Simulation summary

Within TASK, monoclinic Hf1 Na1 O5 P1 in C2/c, no. 15 is found to have a calculated band gap of 6.30 eV.